DFT results

hydroxylated hexagonal La2O3(0001), with 10.0 OH per nm², reaction HfCl4 → HfCl3* + Cl* at a full inhibitor layer of butanethiol (bound by BuSH + OH* → C4H9S* + H2O; 5.8 per nm²), 1.20 nm² cell
functional: r2SCAN+rVV10
remark: an unconfirmed saddle; the inhibitors move aside, over an unknown barrier; the slab has a lower form; the surface has many forms, and lower ones may exist
Bader charge of the reacting La atom at the transition state: 2.11 e
Bader charge of the reacting O atom at the transition state: -1.34 e
Bader charge of the reacting Hf atom at the transition state: 2.38 e
Bader charge of the reacting Cl atom at the transition state: -0.72 e